DFT results

When ZnHf₂N (P6₃/mmc) is calculated with RPBE, the C adsorption energy (RPBE) is 1.47 eV, the O adsorption energy (RPBE) is -2.95 eV and the DFT-RPBE ΔΔE_ads(C − O) is 4.42 eV.

We ran RPBE on the (101̄) surface of AlRb₆Sb₃ (P2₁/m) (remark: relaxed again to an a axis 7% longer than its try's) and found that its C adsorption energy (RPBE) is 4.22 eV.

When the (111) surface of Mo2B (Cmcm) (slab: large) is calculated with RPBE, the C adsorption energy (RPBE) is 1.19 eV, the O adsorption energy (RPBE) is -1.49 eV and the DFT-RPBE ΔΔE_ads(C − O) is 2.688 eV.

We ran RPBE on the (031) surface of CoThY₂ (Pnma) (slab: large) and found that its C adsorption energy (RPBE) is 0.73 eV, its O adsorption energy (RPBE) is -3.35 eV and its DFT-RPBE ΔΔE_ads(C − O) is 4.082 eV.

When Bi₂PbTl₅ (Pbam) is calculated with RPBE (remark: relaxed again to a volume 8% larger than its try's), the C adsorption energy (RPBE) is 4.81 eV.

When the (101̄2) surface of GaCo₄Fe (P3m1) (slab: large) is calculated with RPBE, the C adsorption energy (RPBE) is 1.64 eV, the O adsorption energy (RPBE) is -0.17 eV and the DFT-RPBE ΔΔE_ads(C − O) is 1.809 eV.

When the (110) surface of orthorhombic Cu₈GeS₆ is calculated with RPBE (remark: relaxed again to a b axis 13% longer than its try's), the C adsorption energy (RPBE) is 3.88 eV.